DFT results

With r²SCAN+rVV10, we obtain for the band of the torsion of OH bonded to Ga (the higher in wavenumber of 2 such; 2 modes per cell) on hydroxylated (010) surface of β-Ga₂O₃ with terminal and bridging OH densities of 5.8 and 5.8 nm⁻² respectively (1.4 nm² supercell) (remark: such values missed their lab check in r2SCAN+rVV10; noisy force constants) a minimum harmonic wavenumber among the band's modes of 695 cm^-1 and a maximum harmonic wavenumber among the band's modes of 701 cm^-1.
Calculations on a regular Ga-O bond near the interface of amorphous HfO2 on amorphous InGaZnO4 (1.4 Å into the amorphous InGaZnO4 from interface 1, total charge 0, reaction: among the atoms of Ga-O + H2, a step that breaks Ga-H, Ga-H and O-H and forms Ga-H, Ga-H and O-H) with r2SCAN (remark: one path at one site in one model; not checked against measurements) yield a relative energy of the initial state (zero: separated neutral site and H₂ gas molecule) of 1.03 eV and an energy of the reaction-path end point relative to the neutral site and H₂ at infinite separation of 0.62 eV.
With B2GP-PLYP-D3(BJ)//ωB97X-D3(BJ), we obtain for gaseous Pt(CO)2(NH3) (name: amminedicarbonylplatinum) (remark: not checked against measurements) an IE_v of 8.55 eV, an IE_ad of 7.60 eV, an EA_ad (anion is a loosely bound fragment complex) of 0.61 eV and a VDE (fragmented anion, loosely held together) of 1.13 eV.
Calculations on the gas-phase ion-pair formation e⁻ + iPr → C3H6⁺ + H⁻ + e⁻ (parent molecule: isopropyl radical) with r²SCAN-D4//ωB97X-D3(BJ) (remark: not checked against measurements) yield a thermodynamic threshold (T = 0 K) of 10.38 eV.
With r²SCAN + Boltzmann transport with a constant relaxation time, we obtain for Li₅Sn₂ (R3̄m) (at the r2SCAN equilibrium geometry) (remark: this method missed its lab check on Hall coefficients for a constant mean free path) a normal Hall coefficient at 295 K (low field along a, negative for n-type conduction) of 4.11 ×10⁻¹⁰ m³/C, an ordinary weak-field Hall coefficient at 295 K with the field along the c axis (negative for electron-like carriers) of 3.53 ×10⁻¹⁰ m³/C and a directional mean of the ordinary Hall coefficient for ω_cτ ≪ 1 at 295 K (R_H < 0 for electrons) of 3.92 ×10⁻¹⁰ m³/C.
With ωB97X-D3(BJ), we obtain for the complex of TaBr₄I with AlBrI₂ formed when TaBr₅ and AlI₃ exchange ligands in the gas phase (calculated as a singlet) a ΔS(298 K, 1 bar) relative to separated reactants of -172.3 J/(mol K), a r(Br–Al) for the extra bond linking the two reactants of 2.38 Å, a Mayer bond index of the additional Br–Al bond joining the two reactants of 0.73 and a total Hirshfeld charge of the reactant 1 fragment of 0.08 e.
With RPBE//rev-vdW-DF2, we obtain for the elementary step SiBr₂N(CH₃)₂* + * → SiBrN(CH₃)₂* + Br* on C54-TiSi₂(111) with Si termination (remark: not checked against measurements) a reaction energy at infinite separation of the adsorbed species of 0.11 eV.
Calculations on an unsupported 6-cation-layer HfO₂ (100) slab cleaved from the centrosymmetric orthorhombic Pbcn phase (2 adsorbed H₂O per face per 30 Å² surface unit cell, indices based on a 4.9 × 5.7 × 5.2 Å unit cell) with LDA on r²SCAN+rVV10 geometries (remark: not checked against measurements) yield an E_rel w.r.t. monoclinic P21/c bulk and H₂O(g) at 0 K of 68.2 meV per cation and a relative energy of the parent bulk polymorph, referenced to bulk monoclinic P21/c of 184.9 meV per cation.
With LAK, we obtain for CaPdCd₂ (Pnma) (r2SCAN-relaxed structure, c < a < b) a ⟨v_F⟩ of 6.06 ×10⁵ m/s.
Calculations on the removal of one surface atom as AlBr3(g) on Br adsorbed on clean Al(110), coverage 6.7 nm⁻² (surface unit cell of 0.90 nm²) with rev-vdW-DF2//r²SCAN+rVV10 (remark: not checked against measurements; an upper bound) yield a minimum removal energy over the sites sampled, any ligands coming from the surface of 1.72 eV.
Calculations on the dissociation of SiHN(C(CH₃)(NCH(CH₃)₂))(CH(CH₃)₂)* into iPr-amd* and SiH* on the Cu(111) surface (iPr-amd: N,N'-diisopropylacetamidinate) with rev-vdW-DF2 yield a length of the breaking N-Si bond in the transition state of 2.70 Å, a magnitude of the TS imaginary frequency with the slab atoms held fixed of 86 cm^-1, a transition-state net Bader charge of the adsorbate of -0.13 e and a ZPE(TS) − ZPE(reactant state) of -0.07 eV.
With HSE06 (partly with r²SCAN force constants) + T-matrix and Boltzmann transport, we obtain for the O interstitial (Oᵢ) in gallium mononitride (neutral charge state, defect density 1×10²⁰ cm⁻³) (remark: the same calculation in r2SCAN missed its lab check) a mean defect-induced phonon scattering rate at 1 THz of 0.80 ns⁻¹, a mean defect-induced phonon scattering rate at 1.5 THz of 6.1 ns⁻¹, a mean defect-induced phonon scattering rate at 2 THz of 39 ns⁻¹, a mean defect-induced phonon scattering rate at 3 THz of 100 ns⁻¹, a mean defect-induced phonon scattering rate at 4 THz of 56 ns⁻¹ and a mean defect-induced phonon scattering rate at 6 THz of 43 ns⁻¹.
With r²SCAN-D4//ωB97X-D3(BJ), we obtain for the gas-phase reaction CoCp(CO) + B(OH)(OSiH3)2 → CoH(OB(OSiH3)2)Cp(CO) (second reactant: a molecular model of boron's hydroxyl; surface modeled: silica) (remark: not checked against measurements) an enthalpy barrier at 298 K with respect to the free reactants on the singlet potential energy surface of 41.3 kJ/mol.
With r²SCAN-D4//ωB97X-D3(BJ), we obtain for electron-impact cracking of RhF₂ gas to RhF⁺ + F + 2e⁻ (remark: not checked against measurements) a thermodynamic threshold (T = 0 K) of 13.62 eV.
With RPBE//rev-vdW-DF2, we obtain for splitting of Al(CH₃)Br* into co-products AlBr* and CH₃* on the (321) face of molybdenum (remark: this method puts whole depositions too far uphill) a reaction energy at infinite separation of the adsorbed species of -0.94 eV.
Calculations on ZrCp(NMe2)3 adsorbed on hydroxylated wurtzite ZnO(10-10), with 3.0 terminal OH, 3.0 bridging OH and 3.0 H2O per nm² (adsorbed without dissociation, 0.75/nm²) with r²SCAN+rVV10 (remark: at best metastable, as a reacted form is lower in r2SCAN+rVV10) yield a d_min(Zr_ads-O_surf) of 2.17 Å, a length of the shortest O-H···N H-bond, measured from the surface H atom to the acceptor of 1.64 Å, a maximum adsorption-induced Zr–N bond length change of 0.165 Å, a maximum adsorption-induced Zr–C bond length change of 0.056 Å and a maximum adsorption-induced C–N bond length change of 0.016 Å.